DFT results

At the PBEsol on HSE06 geometries level, a Ta-on-Hf substitution neighboring a H interstitial defect in polar orthorhombic hafnium(IV) oxide (space group Pca21, no. 29) (charge -1, spin 1/2, about C1 symmetry, nucleus: Ta with 1 H at 1.82 Å and 7 O at 2.02 to 2.73 Å, part of the defect and with the most spin) (remark: transition-metal guests' couplings missed their lab check; the electron may be partly the host's own; the orbital term is left out, and may be large; the isotropic part lacks core polarization) shows an axial component b of the ¹⁸¹Ta hyperfine tensor (A∥ = A_iso + 2b) of 53.1 MHz.

According to DD-PBE0 on HSE06 geometries, a Ga-on-Sn substitution neighboring a Ta-on-Sn substitution in tetragonal rutile tin(IV) oxide (charge +1, spin 1/2, about Cs symmetry, nucleus: Ta with 6 O at 1.90 to 2.06 Å, part of the defect, 4.83 Å from the atom with the most spin) (remark: transition-metal guests' couplings missed their lab check; the isotropic part lacks core polarization) has an axial component b of the ¹⁸¹Ta hyperfine tensor (A∥ = A_iso + 2b) of 0.08 MHz.

According to PBEsol on HSE06 geometries, Ta on Hf's site in HfZrO4 (space group Pc) (polar orthorhombic phase, Hf and Zr in alternate (001) planes, charge -2, spin 1/2, about C1 symmetry, nucleus: Ta with 6 O at 2.06 to 2.36 Å, part of the defect and with the most spin) (remark: transition-metal guests' couplings missed their lab check; this charge is never the stable one; the orbital term is left out, and may be large; the isotropic part lacks core polarization) has an axial component b of the ¹⁸¹Ta hyperfine tensor (A∥ = A_iso + 2b) of 44.2 MHz.